atomic S adsorbed on amorphous HfO2 with 6.7 OH per nm² (coverage 0.84 per nm²) was studied in RPBE-D3//r2SCAN+rVV10 (remark: not checked against measurements; one small patch, and a learned potential made the glass; a bond of the surface opens), where its adsorption energy (negative if bound) equals -1.93 eV. An In atom (bonded to 5 O; 3.88 Å from the defect) at an O vacancy holding two H (charge 0; as two H on metals; the missing O was bonded to 2 Ga and 1 Zn; nearest metals Ga at 1.9 Å, Zn at 2.1 Å, Ga at 2.2 Å, In at 3.4 Å and Ga at 3.7 Å) in a-InGaZnO<sub>4</sub> at a low density of 5.24 g/cm³ was studied in DFT-r2SCAN (remark: such values missed their lab check, which had only other elements; a learned potential made the glass), where its ¹¹⁵In NQCC (C_Q) equals 287 MHz and its quadrupole asymmetry parameter η equals 0.66. the gas-phase reaction HfCl3I → HfCl2I + Cl was studied in CCSD(T)//PBE0-D3(BJ) (remark: not checked against measurements), where its bond-breaking enthalpy at 298 K equals 501.2 kJ/mol. Within PBE0-D3(BJ), the gas-phase reaction Be(OEt)2 → Be(OH)(OEt) + C2H4 (remark: not checked against measurements) is found to have a single-step barrier height in enthalpy at 298 K of 266.0 kJ/mol and a single-step entropy of the transition state relative to the reactants at 298 K and 1 bar of 3 J/(mol K). Mg at the Σ11 STGB (boundary plane (113), tilt axis [1-10]) in fcc Ir (substituted for Ir, areal solute concentration 2.72 atoms/nm²) was studied in LAK + Landauer transport (remark: the same calculation in r2SCAN missed its lab check on pure metals' clean boundaries; may not be converged), where its ΔRA relative to the clean boundary equals 0.34 fΩ m², its RA product equals 0.638 fΩ m², its ⟨R⟩, average electron reflection probability equals 56.1 % and its Landauer G/A equals 0.8794 ×10¹⁵ S/m². An In atom (with a share of the trapped electrons; neighbours O at 2.10, 2.13, 2.19 and 2.21 Å; nearest metal Zn at 2.91 Å; 2.13 Å from the defect) at an O vacancy holding one H (charge -1; as H on metal; the missing O was bonded to 4 In; nearest metals In at 1.9 Å, In at 2.1 Å, In at 2.3 Å, In at 2.6 Å and Zn at 3.1 Å) in amorphous InZnO_x (In/Zn = 1/1) was studied in r2SCAN ΔSCF (remark: not checked against measurements; a learned potential made the glass; it may ionize in a larger cell; metals trap two of the electrons, and in HSE06 such forms are almost never as stable as charge +1; without the cell's charged background, about 0.2 eV higher per unit of positive charge), where its core-electron binding energy shift ΔCEBE of In 3d from the In mean in the defect-free film equals -0.10 eV. Within RPBE at r2SCAN's lattice, Ge on Ga's site next to Li on Ga's site in wurtzite GaN (P63mc) (charge -1, Cs symmetry, local vibrational mode: the highest of 8, mostly of atoms other than the defect's Li) (remark: may lie within the host's longitudinal optical band) is found to have a wave number within the harmonic approximation of 757 1/cm. H interstitial in amorphous In-Ga-Zn-O (In:Ga:Zn = 1:1:2) (H bound to a pair of Zn atoms at distances of 1.66 and 1.83 Å, q = -1, no O closer to H than the one at 2.42 Å) was studied in DFT-r2SCAN (remark: a learned potential made the glass; this method's wavenumbers just missed their lab check), where its largest harmonic wavenumber of the hydrogen vibrations equals 1382 1/cm and its Q<sub>B</sub>(H) equals -0.44 e. The reaction F(g) → F(surface) on initially clean InP(110) after adsorption of 1.4 F atoms per nm² (cell area 1.47 nm²) was studied in rev-vdW-DF2//r2SCAN+rVV10 (remark: r2SCAN+rVV10 missed its lab check on metals), where its mean ΔE<sub>rxn</sub> from zero up to this coverage equals -4.17 eV. Ge on Si's site next to a vacancy of C in 4H-SiC (P63mc) (4H polytype, charge -1, spin 1/2, on the hexagonal site of C and the hexagonal site of Si, about C1 symmetry, nucleus: Ge with 3 C at 1.99 to 2.02 Å, part of the defect, 2.97 Å from the atom with the most spin) was studied in PBEsol on HSE06 geometries (remark: the isotropic part lacks core polarization), where its isotropic hyperfine coupling A<sub>iso</sub> of the ⁷³Ge nucleus equals -49.6 MHz and its b(⁷³Ge) (hyperfine tensor with A∥ = a + 2b) equals -3.21 MHz. the gas-phase dissociative ionization e⁻ + SiH3(OSiMe3) → SiH2(OSiMe3) + H⁺ + 2 e⁻ was studied in r2SCAN-D4//ωB97X-D3(BJ) (remark: not checked against measurements), where its reaction threshold energy from thermochemistry at 0 K equals 17.34 eV. Within r2SCAN+rVV10, one Bi atom on suspended single-layer 1H-WS<sub>2</sub> with two adjacent S2 double vacancies, each an empty column (transition-state structure for through-plane migration across the sheet) is found to have an out-of-plane distance from the centre plane of the sheet of 0.00 Å, a net atomic charge of Bi from Bader analysis of -0.27 e, a Bi magnetic moment (Hirshfeld) of 0.03 μ_B, a total spin moment of the cell of 1 μ_B, a shortest Bi-W distance of 2.54 Å and a sheet distortion energy (E<sub>dist</sub>) of 5.66 eV. Within DFT-HSE06, La-doped wurtzite Ga<sub>0.75</sub>Sc<sub>0.25</sub>N with La on 16.7% of cation sites (σ = 0, single SQS configuration, Ga<sub>28</sub>Sc<sub>12</sub>La<sub>8</sub>N<sub>48</sub>) (remark: not checked against measurements) is found to have a longitudinal sound velocity v<sub>33</sub>^D of 6.45 km/s. the reaction Sn(CH<sub>3</sub>)(OH)<sub>2</sub>-OSn(OH)<sub>2</sub>CH<sub>3</sub> + H<sub>3</sub>PO<sub>4</sub> (aqueous Sn–O cleavage, tin-oxo resist cluster model) (explicit solvation by 3 further H2O, 1 mol dm⁻³ etchant, mechanism in which the metal first coordinates the new ligand) was studied in r2SCAN-D4/SMD//B3LYP-D4 (remark: this method missed its lab check; the metal has fewer neighbors than in many solids, so may react far more easily than its film; the metal may hold too few waters; ωB97M-V's barriers on metals are below measured ones; forms with a further bridge, which can be much lower, were left out), where its Gibbs free energy barrier at 25 °C (largest rise from the reactants or any preceding minimum, including off-path minima) equals 22.5 kJ/mol and its common logarithm of the transition-state theory (TST) rate per bond per second in 1 molar etchant at 25 °C equals 8.8. Within r2SCAN+rVV10//rev-vdW-DF2, the reaction dmbd* → CH3C(CH2)C(CH2)CH2* + H* on Ru(10-15) (dmbd: 2,3-dimethylbutadiene) (remark: not checked against measurements) is found to have a reaction energy relative to isolated adsorbed species, without coadsorbate interactions of -0.30 eV. Within DFT-r2SCAN, cubic tungsten (Im-3m, No. 229) (uniaxial strain ε<sub>zz</sub>, z ⊥ (110), ε<sub>xx</sub> = ε<sub>yy</sub> = ε<sub>xy</sub> = 0) (remark: past the first instability in r2SCAN) is found to have a stiffness of the softest long-wavelength acoustic mode at a tensile strain of 24% of 1.1 GPa. An In atom (with a share of the trapped electrons; neighbours O at 2.09, 2.21, 2.27 and 2.51 Å; nearest metal In at 2.77 Å; 4.6 Å from the defect) at interstitial H (charge -1; as a hydroxyl; nearest metals Ga at 2.4 Å, Ga at 2.7 Å, In at 2.7 Å, Ga at 2.9 Å and Ga at 3.6 Å) in amorphous InGaO_x (In/Ga = 1/5) was studied in HSE06 ΔSCF on r2SCAN geometries (remark: not checked against measurements; a learned potential made the glass; metals trap two of the electrons, and in HSE06 such forms are almost never as stable as charge +1; includes a lasting rearrangement of the glass; without the cell's charged background, about 0.2 eV higher per unit of positive charge), where its core-electron binding energy shift ΔCEBE of In 3d from the In mean in the defect-free film equals -0.47 eV. Within binary-encounter-Bethe (BEB) theory on Hartree-Fock orbitals with an ωB97M-V threshold, gaseous RhF(NH2) (name: amidofluororhodium) (remark: not checked against measurements; its ionization threshold is unsure; Hartree-Fock's electronic state may differ from DFT's; a ground state's spin is unsure) is found to have a peak electron-impact total ionization cross section (TICS) of 8.10 Å² and a position of the maximum in the electron ionisation cross-section of 92 eV. the reaction 2 Ni(Me-amd)2(g) + 1/2 Si2H6(g) → Ni2Si(s) + 4 CH3NC(CH3)NCH2(g) + 7/2 H2(g) (Me-amd: N,N'-dimethylacetamidinate) was studied in ωB97M-V with measured sublimation enthalpies and rev-vdW-DF2's formation energy of the solid (remark: this method missed its lab check), where its 298 K reaction enthalpy equals 0.84 eV. Within scalar-relativistic Hartree-Fock, an isolated neutral Cu–Re atom pair (lowest state found, referenced to the free atoms) (remark: not checked against measurements) is found to have an interatomic potential at 0.8 Å of 421.8 eV and an interatomic potential at 0.9 Å of 249.2 eV. The reaction SiMe3(NMe2) → SiMe3* + NMe2* (opening one of the surface's Si-O bonds; SiMe3(NMe2) = (dimethylamino)trimethylsilane) on amorphous SiO<sub>2</sub> with 4.1 Si-CH<sub>3</sub> groups/nm² (1.45 nm² supercell, gas pressure 10 Pa) was studied in transition-state theory on HSE06-D3(BJ)//r2SCAN+rVV10 (remark: r2SCAN+rVV10 missed its lab check on sticking probabilities; a higher saddle may lie on the way; an unconfirmed saddle; may include the release of crowding strain; one patch of a glass that a learned potential made; the slab may have a lower form; with estimated vibrations), where its E<sub>a</sub>(from adsorbed state, 250 °C) in the Arrhenius rate law equals 1.68 eV, its log10 of the rate constant from the adsorbed state in s⁻¹ at 250 °C equals -5.2, its decadic logarithm of the reverse reaction rate constant, k in s⁻¹, at 250 °C equals 12.3 and its log10(forward TOF / s⁻¹) at 250 °C, without the back reaction equals -12.2. the gas-phase dissociative ionization e⁻ + NbCl4(NHMe) → NbCl3(NHMe) + Cl⁺ + 2 e⁻ was studied in B2GP-PLYP-D3(BJ)//ωB97X-D3(BJ) (remark: not checked against measurements), where its reaction threshold energy from thermochemistry at 0 K equals 16.04 eV. nitrogen substituting for oxygen in amorphous indium gallium zinc oxide (In:Ga:Zn = 2:1:1) was studied in DFT-HSE06 (remark: a learned potential made the glass; not checked against measurements, and a related check on crystals missed; a single hole may be bound too weakly), where its standard deviation over sites of the effective correlation energy U equals 0.62 eV. The reaction GaMe3 → GaMe2* + Me* (GaMe3 = trimethylgallium) at a full inhibitor layer of butanethiol (bound by BuSH → C4H9S* + ½ H2; 5.9 per nm²), less one molecule per cell, on Mo(110) (clean surface) (supercell area of 1.54 nm²) was studied in r2SCAN+rVV10 (remark: not checked against measurements; the top may be a constrained point on the way into the layer), where its TS energy relative to separated reactants equals 0.33 eV. The reaction O-H* + AlMe2(OiPr) → O-AlMe2* + iPrOH (AlMe2(OiPr) = isopropoxodimethylaluminium) at a full inhibitor layer of bis(dimethylamino)dimethylsilane (bound by SiMe2(NMe2)2 + H* → SiC4H12N* + C2H7N; 1.8 per nm²), less one molecule per cell, on a-Al<sub>2</sub>O<sub>3</sub> (7.2 OH/nm²) (1.11 nm² supercell, gas pressure 10 Pa) was studied in transition-state theory on ωB97M-V//r2SCAN+rVV10 (remark: not checked against measurements; one patch of a glass that a learned potential made; the slab has a lower form; with estimated vibrations), where its log10 of the rate constant from the adsorbed state in s⁻¹ at 250 °C equals 4.9. Within DFT-PBEsol, interstitial Ga (Ga<sub>i</sub>) diffusion in c-silicon (path: the lowest for long-range travel, charge +1) (remark: the same calculation in r2SCAN missed its lab check) is found to have a migration volume (positive if pressure raises the barrier) of 2.2 Å³, a biaxial strain sensitivity of the activation energy for migration, (001) plane, tension positive of -15 meV/%, a min. dE_m/dε over orientations (uniaxial stress ∥ [110], tensile ε > 0) of -60 meV/% and a max. dE_m/dε over orientations (uniaxial stress ∥ [110], tensile ε > 0) of 46 meV/%. Within PBEsol + harmonic transition-state theory on rescaled r2SCAN geometries and vibrations, interstitial H (H<sub>i</sub>) diffusion in cubic IrAl (Pm-3m, No. 221) (without tunneling correction) (remark: not checked against measurements; the real crystal is probably full of vacancies, unlike this ideal one; most of the impurity would be trapped at vacancies, so a measured diffusivity would be lower) is found to have a log₁₀ D (D in m²/s) at 100 °C of -14.8, a log₁₀ D (D in m²/s) at 400 °C of -10.9, a log₁₀ D (D in m²/s) at 800 °C of -9.2, an effective activation energy of diffusivity, −k<sub>B</sub> d(ln D)/d(1/T), at 400 °C of 0.64 eV and a base-10 logarithm of the Arrhenius prefactor for diffusion in m²/s at 400 °C of -6.2. The O vacancy in baddeleyite (zirconium dioxide) (orientation-averaged, oxygen site of coordination number 4, charge state +2, defects at 1E20/cm3, phonon scattering by carriers ignored) was studied in PBEsol (partly with r2SCAN force constants) + T-matrix and Boltzmann transport (remark: the same calculation in r2SCAN missed its lab check on dopants that give free carriers; the defect's scattering is probably a little low; the host's anharmonic force constants fit less well than usual; a lower structure may have been missed; this charge state may not be the stable one), where its LTC at 300 K with a 20 nm boundary MFP equals 4.46 W/m·K, its LTC at 300 K with a 100 nm boundary MFP equals 6.31 W/m·K and its LTC at 300 K with a 1000 nm boundary MFP equals 8.22 W/m·K. Within RPBE//r2SCAN+rVV10, the reaction MoCp2H2 → C10H11Mo* + H* (by C-H scission; MoCp2H2 = bis(cyclopentadienyl)dihydridomolybdenum) on Co(0001) (clean surface) (supercell area of 0.84 nm²) (remark: not checked against measurements) is found to have a reaction energy with the products still adsorbed, referenced to the separated reactants of 0.16 eV. Within transition-state theory on rev-vdW-DF2//r2SCAN+rVV10, the reaction O-H* + MoOF4 → O-MoF4(OH)* on amorphous MoO3 with 4.1 OH per nm² (a model of molybdenum's native oxide) (1.46 nm² cell, gas at 10 Pa) (remark: this method missed its lab check on sticking probabilities; an upper limit; from a constrained structure, not a true saddle; one patch of a glass that a learned potential made; the product can fall back, so it assumes a further step that takes 1 s; with estimated vibrations) is found to have a common logarithm of the net per-site reaction rate in s⁻¹ at 150 °C, competition from other reactions ignored of -13.0, a common logarithm of the net per-site reaction rate in s⁻¹ at 250 °C, competition from other reactions ignored of -13.0, a common logarithm of the net per-site reaction rate in s⁻¹ at 350 °C, competition from other reactions ignored of -13.0 and a common logarithm of the net per-site reaction rate in s⁻¹ at 450 °C, competition from other reactions ignored of -13.0. filled skutterudite LaOs<sub>4</sub>P<sub>12</sub> (Im-3, No. 204) (at the r2SCAN equilibrium geometry) was studied in DFT-HSE06, where its Fermi velocity averaged over the Fermi surface equals 2.88 ×10⁵ m/s. F-43m 3C-SiC with 0.926% Te occupancy of the Si site (4.5×10²⁰ cm⁻³) (periodic neutral impurities, r2SCAN lattice of the undoped host, spin-orbit coupling neglected) was studied in TASK on r2SCAN geometries (remark: the same calculation in HSE06 missed its lab check), where its optical mass for the same number of electrons added to the frozen bands of the undoped host equals 0.327 mₑ and its unscreened Drude plasma frequency of the pure host with equivalent rigid-band electron doping equals 1.94 eV.